When BaSr2Cr2O8 (space group C2, #5) is calculated with r2SCAN+U, the net magnetic moment is 0.15 μB per atom.
We ran DFT (r2SCAN) on Mo2GeB (space group P63/mmc) and found that its electrons per atom (filled shells, Mo 4d) is 5.2, its band centre from the Fermi level (filled shells, Mo 4d) is -3.43 eV, its electrons per atom (filled shells, Ge 4s) is 1.3, its band centre from the Fermi level (filled shells, Ge 4s) is -9.37 eV, its electrons per atom (filled shells, Ge 4p) is 2.6 and its band centre from the Fermi level (filled shells, Ge 4p) is -3.81 eV.
We ran DFT (r2SCAN) on SrSiN2 (space group Pna21, #33) and found that its electron mass (along b) is 1.9 m_e, its electron mass (along c) is 3.7 m_e and its electron mass (along a) is 4.7 m_e.
When HgNiF2 (space group Fdd2, #43) is calculated with r2SCAN+U, the volume is 16.5 Å³ per atom.